Calculated properties

According to PET-OMAD-S (machine-learned potential), C3TiW2 in I4/mmm has a formation enthalpy of -0.27 eV atom⁻¹.

According to DFT-LDA, AuTe2Y in R-3m has a formation enthalpy of -0.55 eV atom⁻¹.

At the r2SCAN+rVV10 level, SrCaHf2O6 in Pmc21 (remark: doubtful: it includes the strain energy of another functional's geometry) shows a formation enthalpy of -3.71 eV atom⁻¹.

According to HSE06 hybrid DFT, Al3AsInSb3 in P3m1 has a formation enthalpy of -0.29 eV atom⁻¹.

At the r2SCAN meta-GGA level, AlFe4Ge3 in Im-3m shows a formation enthalpy of 0.13 eV atom⁻¹.

According to PET-MAD-S 1.6 (machine-learned potential), IrRu5 in P-62m has a formation enthalpy of -0.04 eV atom⁻¹.

According to DFT-LDA, CuHfMoZr in F-43m has a formation enthalpy of -0.11 eV atom⁻¹.

At the SevenNet-l3i5 (machine-learned potential) level, N6TaTi5 in P-3m1 shows a formation enthalpy of -1.65 eV atom⁻¹.

At the PET-OMAD-S (machine-learned potential) level, AlMoV2 in P4_2/mmc shows a formation enthalpy of -0.18 eV atom⁻¹.

At the HSE06 hybrid DFT level, Co3Ga4Ge4Ni in I-42m (remark: not the ground state) shows a formation enthalpy of -0.20 eV atom⁻¹.

According to DFT-LDA, Ca2GaNbO6 in I4/m has a formation enthalpy of -3.11 eV atom⁻¹.

At the rVV10 level, AgIr10Ni in I4/mmm (remark: doubtful: it includes the strain energy of another functional's geometry) shows a formation enthalpy of 0.16 eV atom⁻¹.

According to SOGGA, AgMg2Ga in R3m has a formation enthalpy of -0.11 eV atom⁻¹.

At the DFT (PBEsol) level, AlCu3 in P6_3/mmc shows a formation enthalpy of -0.20 eV atom⁻¹. In experiments on AlCu3 (phase not stated), the formation enthalpy is -16.8 kcal/mol (298 K).

According to HSE06 hybrid DFT, HKSn in Ama2 has a formation enthalpy of -0.19 eV atom⁻¹.

According to MACE-MPA-0+D3(BJ) (machine-learned potential), Cs2K3NaRb2S4 in Fmm2 has a formation enthalpy of -1.15 eV atom⁻¹.

At the mBEEF level, Ca4HgO5 in I4/m shows a formation enthalpy of -2.62 eV atom⁻¹.

At the SCAN+rVV10 level, N2VZr in P-6 (remark: doubtful: it includes the strain energy of another functional's geometry) shows a formation enthalpy of -1.43 eV atom⁻¹.

According to RPA@r2SCAN, ZnGeO3 in Amm2 has a formation enthalpy of -1.77 eV atom⁻¹.

At the HSE06 hybrid DFT level, FrHPt in Cmcm shows a formation enthalpy of -0.32 eV atom⁻¹.

According to SOGGA, ZrNiSi in P63mc has a formation enthalpy of -0.96 eV atom⁻¹.

According to HSE06 hybrid DFT, C4TiW3 in Cmm2 has a formation enthalpy of -0.14 eV atom⁻¹.

At the TPSS level, post-perovskite CaO3Pt (remark: doubtful: it includes the strain energy of another functional's geometry) shows a formation enthalpy of -1.62 eV atom⁻¹.

According to DFT (PBEsol), AgRbBi2S4 in C2 has a formation enthalpy of -0.43 eV atom⁻¹.

According to MACE-MPA-0 (machine-learned potential), ZrIrZnIn in F-43m has a formation enthalpy of -0.43 eV atom⁻¹.

At the PET-OMAD-S+D3(BJ) (machine-learned potential) level, MgCdZn4Se4STe in P1 shows a formation enthalpy of -0.66 eV atom⁻¹.

According to r2SCAN meta-GGA, HfNa2Rb2Te4 in C222 has a formation enthalpy of -1.15 eV atom⁻¹.

According to r2SCAN meta-GGA, ordered Al0.75In0.25Te in Pm-3m has a formation enthalpy of -0.24 eV atom⁻¹.

At the r2SCAN meta-GGA level, BiLi3Nb2O9 in P-3m1 shows a formation enthalpy of -2.11 eV atom⁻¹.

According to BEEF-vdW, Ba6NaCd2In3 in Immm (remark: doubtful: it includes the strain energy of another functional's geometry) has a formation enthalpy of -0.34 eV atom⁻¹.

According to PET-OMat-S (machine-learned potential), Pt5Sn in P-62m has a formation enthalpy of -0.19 eV atom⁻¹.

At the DFT-LDA level, NbSiC2 in R3m shows a formation enthalpy of 0.14 eV atom⁻¹.